{"formula": "(100) Nb2O2F3 surface", "sg": "C2/c", "case": "terminated by half a layer of F, with F and Nb beneath", "xc": "r²SCAN", "shift of the outer F atoms toward the vacuum, relative to the slab midplane [Å]": -0.15}
{"formula": "(011) post-perovskite RhCaO3 surface", "case": "terminated by 2 O, with O beneath", "xc": "r²SCAN", "shift of the outer O atoms toward the vacuum, relative to the slab midplane [Å]": -0.05}
{"formula": "(111) body-centered cubic Al surface", "case": "Al-terminated, with Al beneath", "xc": "r²SCAN", "shift of the outer Al atoms toward the vacuum, relative to the slab midplane [Å]": -0.20}
{"formula": "(100) elpasolite InNaCs2F6 surface", "case": "terminated by half a layer of Cs, with F beneath", "xc": "r²SCAN", "shift of the outer Cs atoms toward the vacuum, relative to the slab midplane [Å]": -0.09}
{"formula": "(001) AgRuS2O8 surface", "sg": "C2/m", "case": "terminated by half a layer of Ag, with O beneath", "xc": "r²SCAN", "shift of the outer Ag atoms toward the vacuum, relative to the slab midplane [Å]": -0.23}
{"formula": "(001) Al4Sr surface", "sg": "I4/mmm", "case": "terminated by half a layer of Sr, with Al beneath", "xc": "r²SCAN", "shift of the outer Sr atoms toward the vacuum, relative to the slab midplane [Å]": -0.09}
{"formula": "(010) MnSO3·3H2O surface", "sg": "P21/c", "case": "terminated by O (out of O2H), with H, H, OH (out of O2H) and S beneath", "xc": "r2SCAN+U+rVV10", "shift of the outer O atoms toward the vacuum, relative to the slab midplane [Å]": -0.07}
{"formula": "(010) Pt2SrS4 surface", "sg": "P21/m", "case": "terminated by half a layer of PtS2, with SrPtS2 beneath", "xc": "r²SCAN", "shift of the outer Pt atoms toward the vacuum, relative to the slab midplane [Å]": -0.28}
{"formula": "(001) Mn2BaP2 surface", "sg": "I4/mmm", "case": "terminated by half a layer of Ba, with P beneath", "xc": "r²SCAN", "remark": "The ionisation energy lies outside the usual range, so it may be wrong", "shift of the outer Ba atoms toward the vacuum, relative to the slab midplane [Å]": -0.47}
{"formula": "(001) scheelite-type MoSrO4 surface", "sg": "I41/a", "case": "terminated by 2 O, with SrMo beneath", "xc": "r²SCAN", "shift of the outer O atoms toward the vacuum, relative to the slab midplane [Å]": -0.07}
{"formula": "Fe5B3", "sg": "I4/mcm", "case": "(001) surface, ending in half a plane of B over 2 Fe", "xc": "r²SCAN", "shift of the outer B atoms toward the vacuum, relative to the slab midplane [Å]": -0.43}
{"formula": "(103) In5AgTe8 surface", "sg": "P-42m", "case": "terminated by half a layer of AgIn, with 2 Te beneath", "xc": "r2SCAN+rVV10", "shift of the outer Ag atoms toward the vacuum, relative to the slab midplane [Å]": -1.06, "shift of the outer In atoms toward the vacuum, relative to the slab midplane [Å]": -0.59}
{"formula": "Ta3W", "sg": "Cmmm", "case": "(110) surface, ending in half a plane of TaW over 2 Ta", "xc": "r²SCAN", "shift of the outer Ta atoms toward the vacuum, relative to the slab midplane [Å]": -0.19, "shift of the outer W atoms toward the vacuum, relative to the slab midplane [Å]": -0.35}
{"formula": "(010) ZnRb2I4 surface", "sg": "P21/m", "case": "I-terminated, with Rb2ZnI2 beneath", "xc": "r2SCAN+rVV10", "shift of the outer I atoms toward the vacuum, relative to the slab midplane [Å]": -0.04}
{"formula": "(10-10) NbCrBa2O6 surface", "sg": "P63/mmc", "case": "terminated by half a layer of O, with Ba3Nb2O2 beneath", "xc": "r2SCAN+U", "shift of the outer O atoms toward the vacuum, relative to the slab midplane [Å]": 0.42}
{"formula": "(10-1) Sr6Te3SeS2 surface", "sg": "C2/m", "case": "Sr6Te3SeS2-terminated, with Sr6Te3SeS2 beneath", "xc": "r2SCAN+rVV10", "shift of the outer Sr atoms toward the vacuum, relative to the slab midplane [Å]": -0.07, "shift of the outer Te atoms toward the vacuum, relative to the slab midplane [Å]": 0.18, "shift of the outer Se atoms toward the vacuum, relative to the slab midplane [Å]": -0.02, "shift of the outer S atoms toward the vacuum, relative to the slab midplane [Å]": -0.12}